First-principles data

When BaSr4N2O2 [C2/m, No. 12] is calculated with DFT (r2SCAN), the volume is 21.7 Å³/atom.
When ordered ReSTe0.25Se0.75 [R3m, No. 160] is calculated with DFT (PBEsol), the volume is 19.1 Å³/atom.
When ordered MgS0.5Te0.5 [P3m1, No. 156] (under 1 GPa pressure) is calculated with DFT (PBEsol), the volume is 26.9 Å³/atom.
We ran DFT (PBEsol) on Au2CuAl3 [P-3m1, No. 164] and found that its volume is 15.2 Å³/atom.